Simulation summary

In2Ga3AlSb6 in P-4m2, Ge substituting for Sb (site 1 of 3), 1 in 12
functional: rev-vdW-DF2
remark: doubtful: it includes the strain energy of another functional's geometry
energy of substitution: 0.60 eV

CaAg2Se2 in P-3m1, no. 164, Sr_{Ca}, substituted fraction x = 1/6
functional: SevenNet-l3i5 (machine-learned potential)
energy of substitution: -0.14 eV

W3MoS5Te3 in P3m1, no. 156, Sb_{W} (site 1 of 3), substituted fraction x = 1/9
functional: optB88-vdW
remark: doubtful: it includes the strain energy of another functional's geometry
energy of substitution: 4.07 eV

Hf4Co7Ge6 in Im-3m, no. 229, Zr_{Hf}, substituted fraction x = 1/8
functional: HSE06 hybrid DFT
energy of substitution: -0.14 eV

LaTaO4 in Cmc21, Y substituting for Ta, 1 in 4
functional: r2SCAN meta-GGA
energy of substitution: 3.22 eV

BaCd2 in Imma, no. 74, La_{Ba}, substituted fraction x = 1/8
functional: r2SCAN meta-GGA
energy of substitution: 0.11 eV

SrPb2Te3 in C2/m, no. 12, Bi_{Pb}, substituted fraction x = 1/10
functional: optB88-vdW
remark: doubtful: it includes the strain energy of another functional's geometry
energy of substitution: 1.23 eV

TiAl3-type VPt3, Cu_{Pt} (site 2 of 2), substituted fraction x = 1/24
functional: r²SCAN+rVV10
remark: doubtful: it includes the strain energy of another functional's geometry
energy of substitution: 0.42 eV

BiSb3Se6 in P21/m, Cl substituting for Se (site 4 of 6), 1 in 24
functional: r2SCAN meta-GGA
remark: doubtful
energy of substitution: -0.25 eV

VPt8 in I4/mmm, no. 139, Ti_{Pt} (next to 10 Pt and 2 V), substituted fraction x = 1/24
functional: SevenNet-0 (machine-learned potential)
energy of substitution: -3.11 eV

Ca4Cu3Al in Pmm2, no. 25, Pt_{Cu} (site 1 of 3), substituted fraction x = 1/12
functional: rev-vdW-DF2
remark: doubtful: it includes the strain energy of another functional's geometry
energy of substitution: -1.74 eV

Cd4Se3Te in Amm2, no. 38, Sb_{Te}, substituted fraction x = 1/4
functional: MS-PBEl
remark: doubtful: it includes the strain energy of another functional's geometry
energy of substitution: 1.68 eV